Calculated properties

Calculations on K3BP2 in C2/c with r²SCAN yield an enthalpy of formation of -0.5 eV/atom.
Calculations on LiGeNO in R3m with SCAN+rVV10 (remark: doubtful: the cell isn't fully relaxed) yield a hole effective mass mh* harmonically averaged over directions of 1.258 m_e.
With r²SCAN, we obtain for TiWSi2O8 in Imm2 a density of 6.159 g/cm³, an avg. NN distance rNN of 1.790 Å, a lattice parameter b of 6.220 Å, a unit-cell edge length c of 5.902 Å, an avg. distance from W to its 6 NNs of 1.973 Å and an avg. distance from Ti to its 6 NNs of 2.003 Å.
With GGA-PBEsol, we obtain for InAlSb2 in P3m1 a K0 of 48 GPa.
With HSE, we obtain for ZrNbSe4 in I-4m2 (ε = -1.5% along [001], all other strain components zero) a density of states N(E) averaged over approximately EF ± 0.2 eV of 0.315 states/eV per atom.
With optB88-vdW, we obtain for Nb4Rh4Sn3Sb in P-43m (biaxially strained by -0.5% in the (111) plane) a density of states N(E) averaged over approximately EF ± 0.4 eV of 0.900 states/eV per atom.
With SOGGA, we obtain for Ti2NbN3 in I4/mmm a density of states N(E) averaged over approximately EF ± 0.2 eV of 0.414 states/eV per atom.
With r2SCAN+D3(BJ), we obtain for Pt4Au in I4/m an enthalpy of formation of 0.0 eV/atom.
Calculations on W2Se3Te in P3m1 (biaxially strained by +3% in the (0001) plane) with HLE16 yield a calculated VBM–CBM gap of 0.4 eV.
With GGA-PBEsol, we obtain for CsAcSSe in R3m a calculated VBM–CBM gap of 2.6 eV.
Calculations on Lu2CrO6 in I-42m (in the Lu2MoO6 lattice) with HSE06+BSE (remark: doubtful) yield a binding energy of the lowest zero-momentum exciton of 2.004 eV and an EX (lowest bright state) of 2.480 eV.
With PET-OMAD-S (machine-learned potential), we obtain for Ge2SSe in R-3m an enthalpy of formation of -0.3 eV/atom.
With MACE-MPA-0 (machine-learned potential), we obtain for Sr2Pb4Sb3As in Cm an enthalpy of formation of -0.4 eV/atom.
With GGA-PBEsol, we obtain for TaZn3 in P-6m2 (in the TaAu3 lattice) a phonon resistivity ρph perpendicular to c at T = 300 K of 30.00 micro-ohm cm, a c-axis electron-phonon resistivity at 300 K of 77.37 micro-ohm cm, an EPC constant λ of 1.132 and a 300 K electron mean free path of 3.841 nm.
Calculations on rhodium diarsenide in P2_1/c with PET-OMat-S (machine-learned potential) yield an atomic volume of 18 Å³/atom.
Calculations on RbK2LaBr6 in R3 with N12 (remark: doubtful) yield a hole effective mass mh* harmonically averaged over directions of 8.689 m_e.